PBE+D3(BJ) gives Ga3In3Se4Te2 [#8] a harmonic mean of the directional hole effective masses of 0.134 m₀. GGA-PBEsol predicts that In3AlSb3As [#160] has a ρ of 5.342 g cm⁻³, an average nearest-neighbor distance ⟨dNN⟩ of 2.640 Å, an a-axis lattice constant of 8.948 Å, a unit-cell parameter c of 10.91 Å, a mean bond length at the As site for 4-fold coordination of 2.639 Å and a mean bond length at the Sb site for 4-fold coordination of 2.772 Å. GGA-PBE predicts that Cd4Ag5Mg [#123] (remark: doubtful: it includes the strain energy of another functional's geometry) has a formation energy of -0.08 eV/atom. GGA-PBE predicts that FePt(10-10) [#166] (t_film = 4.7 Å) has an E_surf of 1.80 J/m2. HSE06@PBE gives the (11-20) surface of rhombohedral BiAlO3 [R3c] (8.1 Å film) a calculated energy band gap of 4.00 eV. revPBE predicts that a neutral Sn-on-Ge antisite (site 6 of 6) in SnSi5Ge6 [#156] (36-atom supercell, referenced to the pure elements) (remark: doubtful: it includes the strain energy of another functional's geometry) has an E_form of 0.45 eV. GGA-PBE predicts that Mg2SiGeO6 [#146] has a ρ of 4.266 g cm⁻³, an average nearest-neighbor distance ⟨dNN⟩ of 1.867 Å, an a-axis lattice constant of 4.901 Å, a unit-cell parameter c of 13.77 Å, a mean bond length at the Ge site for 6-fold coordination of 1.926 Å and a mean bond length at the Si site for 6-fold coordination of 1.824 Å. r²SCAN predicts that La at the Y position in AlB2-type yttrium diboride [#191] (1 out of 8) has an energy of substitution of 1.67 eV. GGA-PBEsol gives Ni2PtCo2 [#160] a mean atomic volume of 11.6 A^3/atom. r²SCAN gives the (10-10) surface of ZrS [P63/mmc] (8.7 Å film) a vacuum work function of 3.38 eV. PBE+D3 gives an ultrathin sheet of tetradymite-type Sb2SeTe2 (1-layer slab) an E_vac − E_CBM of 4.23 eV. DFT-LDA predicts that Si2GeN4(010) [#11] (t_film = 4.4 Å) has an E_vac − E_CBM of 5.43 eV. GGA-PBE gives Ge at the In position (site 1 of 2) in Al2GaIn3Sb6 [#115] (1 out of 6) an a-axis lattice constant of 4.544 Å, a unit-cell parameter c of 19.19 Å, an average bond length at the dopant site (4 nearest neighbors) of 2.761 Å and a relative change in mean atomic volume of -0.594 %. SevenNet-0 (machine-learned potential) gives NaI3O8 [#81] a formation energy of -0.64 eV/atom. PET-OMat-S (machine-learned potential) gives CoRhCu2Al8 [P422] a formation energy of -0.35 eV/atom. r²SCAN predicts that Al2Ga2SbAs3 [#6] has a conduction-band effective mass of 0.08 m₀. GGA-PBEsol gives a neutral Si vacancy (site 1 of 2) in SnMg4GeSi2N8 [#1] (supercell size: 32 atoms) (remark: doubtful) a calculated highest occupied to lowest unoccupied eigenvalue gap of 0.394 eV. r2SCAN+rVV10 predicts that Cu2AgNi(010) [#11] (t_film = 5.3 Å) (remark: doubtful) has a DOS near EF (about ±0.2 eV) of 0.519 states/eV per atom. PBE+D3(BJ) gives SnGe4SiN8 [#12] (remark: doubtful: it includes the strain energy of another functional's geometry) a formation energy of -0.08 eV/atom. DFT-LDA predicts that an ultrathin sheet of As2Se2S has an E_vac − E_CBM of 3.69 eV. GGA-PBE predicts that L12 Pt3Mn(111) [#221] (t_film = 6.7 Å) (remark: doubtful: it includes the strain energy of another functional's geometry) has an E_surf of 1.57 J/m2. GGA-PBEsol gives a neutral O interstitial in hexagonal LaCl3 [P63/m] (24-atom cell, La-rich) an E_form of 0.65 eV. GFN1-xTB (tight binding) gives Ga5InP3As3 [#8] a mean atomic volume of 23.4 A^3/atom. GGA-PBEsol predicts that a (100)-oriented surface of ZrO2 (zirconia) [#29] (t_film = 5.3 Å) (remark: doubtful: a label or description may not fit the structure that was computed) has an E_surf of 1.29 J/m2. Measurements on ZrO2 (phase not stated) find a mean surface energy of 0.6 J/m². GGA-PBEsol gives Mn2S3O [#31] (remark: not the ground state; doubtful: the cell and its end members may not have kept one structure) an energy of mixing ΔE_mix (reference states: MnO2 and MnS2, both in space group Pnma) of 89.73 meV per atom. GGA-PBEsol gives Zn at the Ga position in GaZr2 [#140] (1 out of 8) an energy of substitution of 1.07 eV. AM05 gives a neutral Ga-on-Hf antisite (13-fold site) in Ga2FeHf6 [#189] (27-atom supercell, referenced to the pure elements) (remark: doubtful: it includes the strain energy of another functional's geometry) an E_form of 0.53 eV. DFT-LDA predicts that Al8Co3(100) [#12] (t_film = 4.0 Å) has a DOS near EF (about ±0.2 eV) of 0.978 states/eV per atom. GGA-PBEsol gives GaLiSSe [#31] a calculated widest band gap in the vicinity of the Fermi level of 0.705 eV and a calculated highest occupied to lowest unoccupied eigenvalue gap of 0.705 eV. SevenNet-l3i5 (machine-learned potential) predicts that Be at the Al position in wurtzite aluminum arsenide [#186] (1 out of 18) has an energy of substitution of 0.67 eV. r2SCAN+rVV10 predicts that a slab cut parallel to the (001) plane of Nb (niobium) (thickness ≈ 12 Å, Mo substituted for the outermost Nb) (remark: doubtful) has a vacuum work function of 3.77 eV. DFT-LDA gives an ultrathin sheet of Bi2MnS4 [#166] (2 layers thick) a maximum atom-resolved spin moment of 4.655 Bohr magnetons.